Simulation summary

crystal  system  method  remark  shortest W–W bond length [Å]  longest W–W bond length [Å]  r(W_surf–C_ads) [Å]  r(W_surf–Al_ads) [Å]
bare W(110)  surface W atom (bonded to 10 W, and to C and Al of the adsorbate; 0.1 Å above the adsorbate-free surface's top heavy atom) beside intact adsorbed AlMe2Cl, coverage 0.88 per nm²  r²SCAN+rVV10  at best metastable, as a reacted form is lower  2.73  3.22  2.51  2.77